| Crystal | Space group | Functional | Remark | Magnetic moment [μB per atom] |
|---|---|---|---|---|
| InNi₂Tb₂ | Cmmm, no. 65 | r²SCAN | 4f moments left out | 0.00 |
| WMoO4 | Cmmm | r²SCAN+U | - | 0.67 |
| Cu2MgBr4 | I-42m | HSE | - | 0.00 |
| HfAg₂Te₃ | C2/m, no. 12 | r²SCAN | - | 0.00 |